DFT results

- Mg6Pd2Zn (space group P-3m1, #164): r²SCAN density of states within about 0.4 eV of the Fermi level 0.282 states/eV per atom
- Ba3Sn2BiO9 (space group P-3m1, #164), neutral vacant barium site (Va_Ba) (site 2 of 2), 30-atom cell: r2SCAN+SOC (remark: doubtful: the average over energy may be far from the value at the Fermi level itself, and can even change the other way) density of states within about 0.4 eV of the Fermi level 0.253 states/eV per atom
- Sc4HfN5 (space group Immm), B substituting for N (site 3 of 3), 20% B: WC density of states within about 0.4 eV of the Fermi level 0.301 states/eV per atom
- V3Mo3Sb2 (space group R32): HSE06 density of states within about 0.4 eV of the Fermi level 0.498 states/eV per atom
- TaNb4Cu4Si4 (space group I4/m, #87), neutral vacant silicon site (Va_Si), 26-atom cell: HSE06 density of states within about 0.4 eV of the Fermi level 0.319 states/eV per atom
- blue gold (AuIn2), titanium replacing indium (Ti_In), 12.5% Ti: PBEsol density of states within about 0.4 eV of the Fermi level 0.529 states/eV per atom, spin polarisation near the Fermi level 4.31 %, net spin moment of the cell 0.261 μB, largest spin moment on one atom 0.179 μB
- NbPt2Al5 (space group Fmmm, #69): MS0 density of states within about 0.4 eV of the Fermi level 0.392 states/eV per atom
- CuAl2-type Ta2Ni (space group I4/mcm, #140), germanium replacing nickel (Ge_Ni), 25% Ge: rev-vdW-DF2 density of states within about 0.4 eV of the Fermi level 0.818 states/eV per atom
- TiCu4 (space group Pnma, #62), (100)-oriented surface, 8.9 Å film: r2SCAN+D3(BJ) density of states within about 0.4 eV of the Fermi level 0.535 states/eV per atom
- WTi5C4Si2 (space group P3m1, #156), neutral vacant titanium site (Va_Ti) (site 5 of 5), 48-atom cell: r2SCAN+SOC density of states within about 0.4 eV of the Fermi level 0.315 states/eV per atom
- Mg2MnAu9 (space group P4/mmm, #123): r²SCAN (remark: doubtful) density of states within about 0.4 eV of the Fermi level 0.289 states/eV per atom
- CuGePSe (space group R3m, #160), neutral selenium on the copper site (Se_Cu), 28-atom cell: HSEsol density of states within about 0.4 eV of the Fermi level 0.233 states/eV per atom
- Ag2AuVS4 (space group I-42m, #121), neutral vanadium on the gold site, 32-atom cell: r²SCAN density of states within about 0.4 eV of the Fermi level 0.247 states/eV per atom, spin polarisation near the Fermi level 62.35 %, net spin moment of the cell 3.991 μB, largest spin moment on one atom 1.915 μB
- BaAu2GaSi (space group P4/nmm, #129), neutral vacant barium site (Va_Ba), 30-atom cell: HSE06 density of states within about 0.4 eV of the Fermi level 0.416 states/eV per atom
- CaTiIr2Ge (space group I-4m2): PBEsol density of states within about 0.4 eV of the Fermi level 0.677 states/eV per atom
- Ba2Cu3O5 (space group C2/m, #12), chromium replacing copper (Cr_Cu) (4-fold site), 1 in 15: PBEsol density of states within about 0.4 eV of the Fermi level 0.379 states/eV per atom, spin polarisation near the Fermi level 12.79 %, net spin moment of the cell 2.715 μB, largest spin moment on one atom 1.856 μB
- MgLa2Pt3Zn4 (space group C222): HSE03 density of states within about 0.4 eV of the Fermi level 0.456 states/eV per atom
- TiNb5C2N4 (space group P1, #1), boron replacing carbon (B_C) (next to 6 Nb), 1 in 8: HSE06 density of states within about 0.4 eV of the Fermi level 0.297 states/eV per atom
- InBi3Te4 (space group I4/mmm): LDA (remark: doubtful) density of states within about 0.4 eV of the Fermi level 0.510 states/eV per atom
- MgLa2Si2 (space group P4/mbm, #127): HSE06 density of states within about 0.4 eV of the Fermi level 0.291 states/eV per atom
- Pt2Pd5Al (space group Pbam, #55), neutral palladium on the aluminum site (Pd_Al), 32-atom cell: HSE06 density of states within about 0.4 eV of the Fermi level 0.793 states/eV per atom
- ScAuIn5 (space group P4/mmm, #123), neutral vacant indium site (Va_In) (12-fold site), 28-atom cell: r²SCAN density of states within about 0.4 eV of the Fermi level 0.396 states/eV per atom
- Rh3GeBi2 (space group Cm, #8), cadmium replacing bismuth (Cd_Bi), 1 in 12: r2SCAN+SOC density of states within about 0.4 eV of the Fermi level 0.499 states/eV per atom
- Si3CGe2 (space group P3m1), neutral Ge interstitial, 24-atom cell: LDA (remark: doubtful: the cells may differ in a second way, such as a distortion that only some of them made, so their differences needn't come from the stated change) density of states within about 0.4 eV of the Fermi level 0.255 states/eV per atom
- Ti5Si4 (space group P4_12_12, #92), arsenic replacing silicon (As_Si) (site 2 of 2), 1 in 16: HSE06 density of states within about 0.4 eV of the Fermi level 0.423 states/eV per atom
- Ta7W5 (space group Cmmm), neutral W-on-Ta antisite (next to 8 Ta), 24-atom cell: mBEEF density of states within about 0.4 eV of the Fermi level 0.771 states/eV per atom
- YSc7 (space group Fm-3m, #225), neutral vacant scandium site (Va_Sc) (next to 10 Sc and 2 Y), 32-atom cell: HSE06 density of states within about 0.4 eV of the Fermi level 1.436 states/eV per atom
- Ru3RhAl4 (space group Fmmm, #69): BEEF-vdW (remark: doubtful) density of states within about 0.4 eV of the Fermi level 0.612 states/eV per atom
- LaIrAl2 (space group R3m): HSE06 density of states within about 0.4 eV of the Fermi level 0.554 states/eV per atom
- AuAgSb (space group F-43m, #216): mBEEF density of states within about 0.4 eV of the Fermi level 0.326 states/eV per atom
- Sc3ZrSn2 (space group P-4m2, #115), neutral scandium on the zirconium site (Sc_Zr), 24-atom cell: PBEsol density of states within about 0.4 eV of the Fermi level 0.874 states/eV per atom
- Ti2Zr2MoC5 (space group R3m, #160), neutral zirconium on the titanium site (Zr_Ti) (site 2 of 2), 40-atom cell: BEEF-vdW density of states within about 0.4 eV of the Fermi level 0.258 states/eV per atom